According to ωB97M-V//ωB97X-D3(BJ), the gas-phase dissociative electron attachment e⁻ + Ge(OEt)2 → Ge(OEt)⁻ + OEt (remark: not checked against measurements; a structure keeps a stray imaginary mode) has a thermochemical threshold E_th(0 K) of 3.27 eV.